formula & symmetry & functional & remark & result \\
\hline
AgAlTeSe & Cc & r2SCAN+rVV10 & - & electron effective mass along a direction 3° from the reciprocal axis c* 0.15 mₑ; electron effective mass along [010] 0.16 mₑ; electron effective mass m$_e$* at 3° from a 0.16 mₑ \\
Ca$_3$Mg$_9$Pd$_2$ & Immm & r²SCAN & - & partial DOS of Ca 3d states at E$_F$ per eV and Ca atom 0.68; partial DOS of Pd 4d states at E$_F$ per eV and Pd atom 0.13 \\
Sc$_4$Ru$_2$GaSn & R$\bar{3}$m & r²SCAN & - & plasma energy 3.88 eV; rms electron group velocity at E$_F$ 4.80 ×10⁵ m/s; resistivity–mean free path product (ρλ) 16.7 ×10⁻¹⁶ Ω m²; ħω_p,min 3.86 eV; ħω_p (max) 3.93 eV; electrical resistivity times electron mean free path (ρ·λ) for transport along the best axis 16.6 ×10⁻¹⁶ Ω m² \\
La6RuRh2Ir & R3 & r²SCAN & - & reflectance at 450 nm 51 %; reflectance at 550 nm 49 %; reflectance at 633 nm 50 %; reflectance at 650 nm 51 % \\
C$_{15}$H$_7$FO$_2$ & P$\bar{1}$ & r2SCAN+rVV10 & - & effective electron mass at 15° to the [10$\bar{1}$] direction 20 mₑ; m$_e$* at 10° from the (010) plane normal 35 mₑ \\
Ca2MgTcO6 & P21/c & r²SCAN & - & minimum technetium–oxygen bond distance d$_{min}$ 1.88 Å; minimum magnesium–oxygen bond distance d$_{min}$ 2.04 Å; minimum calcium–oxygen bond distance d$_{min}$ 2.32 Å \\
Ho$_6$WO$_{12}$ & R$\bar{3}$ & r²SCAN & 4f levels left out & rate of change of the band gap with pressure -13.4 meV/GPa; computed band-gap deformation potential dE_g/d ln V 2.20 eV; computed direct band gap deformation potential ∂E$_g$,dir/∂ln V 2.21 eV; bulk modulus of elasticity 164 GPa \\
Pt2Zn3Ge2 & P63/mmc & r²SCAN & - & germanium 4p occupation number per atom 2.9; occupied Ge 4p band center relative to the Fermi level -3.63 eV \\